First-principles data

formula & case & method & remark & ω$_{harm}$ [cm^-1] \\
\hline
hydroxylated (101) face of α-cristobalite SiO$_{2}$ with 4.9 OH nm⁻² present as single silanols & band of the bend of OH bonded to Si (mixed with the Si-O stretch of OH bonded to Si; the 3rd highest in wavenumber of 3 such; one mode per cell) at the reacting site after the step O-H* + SiMe2(NMe2)2 → O-SiMe(NMe2)2* + CH4, cell area 1.6 nm² & PBEsol & such values missed their lab check in r2SCAN+rVV10; the product may have lower forms & 887 \\